## zinc-blende ZnO, (110)-oriented surface, 4.9 Å thin film
PET-OMAD-S+D3(BJ) (machine-learned potential) results
E_surf: 1.41 J/m2